Calculated properties

At the r2SCAN level, SrCaGa2N2 (strontium calcium gallium nitride) (No. 99) shows a mean atoms-in-molecules (AIM) charge on Sr of 1.44 e, a mean atoms-in-molecules (AIM) charge on Ca of 1.49 e, a mean atoms-in-molecules (AIM) charge on Ga of 0.30 e and a mean atoms-in-molecules (AIM) charge on N of -1.76 e.
At the r2SCAN+rVV10 level, NaPaS3 (R-3) shows a volume of 26.0 A^3/atom.
At the r2SCAN level, intermetallic Ba3Pt4In2Ga2 (No. 164) shows a principal EFG component Vzz at the In site of 5.22 ×10²¹ V/m², a (Vxx − Vyy)/Vzz at the In site of 0.00, a size of the In NMR quadrupolar coupling CQ of 97.4 MHz, a highest nuclear quadrupole resonance frequency of indium of 16.2 MHz, a principal EFG component Vzz at the Ga site of 13.1 ×10²¹ V/m² and a (Vxx − Vyy)/Vzz at the Ga site of 0.00.
According to r2SCAN, RbKNaF4 (rubidium potassium sodium fluoride) (No. 36) has a m*h,a of 4.2 m₀.
When La2S3 (phase not stated) is measured, the formation enthalpy is -306.8 kcal/mol, or -2.661 eV/atom (298 K). According to r2SCAN+rVV10, La2S3 (P21/m) has an enthalpy of formation of -2.48 eV/atom.
At the r2SCAN+U level, Fe3Cr2Sn(PO4)6 (No. 1) shows a principal EFG component Vzz at the Sn site of 3.84 ×10²¹ V/m² and a (Vxx − Vyy)/Vzz at the Sn site of 0.48.
At the r2SCAN+U+rVV10 level, CsRb2Cu2Cl6 (cesium rubidium copper chloride) (No. 12) shows an electronic density of states at the Fermi level N(EF) of 0.51 per eV per atom.
At the r2SCAN shifted to the HSE06 gap level, calcite LuBO3 (R-3c) shows a threshold energy for direct absorption of 1 per micrometer of 7.41 eV, a calculated energy difference ΔE (absorption onset minus band gap) of 0.41 eV, a threshold energy for direct absorption of 10 per micrometer of 8.19 eV, a linear absorption coefficient (direct transitions, 589 nm) of 0.00 per μm and an ideal solar cell efficiency for a 0.5 μm thick absorber with direct absorption only of 0.0 %.
According to r2SCAN, RaLaF5 (radium lanthanum fluoride) (No. 15) has a volume of 17.3 A^3/atom.
According to r2SCAN, Zr2RhGa8 (P4/mmm) has an enthalpy of formation of -0.53 eV/atom.
According to r2SCAN, Na2Ag2ThS4 (sodium silver thorium sulfide) (No. 12) has an enthalpy of formation of -1.27 eV/atom.
At the r2SCAN level, NbMnCoRu (F-43m) shows a saturation magnetisation μ_0M_s of 1.04 T and a spin polarization at the Fermi level of 57 %.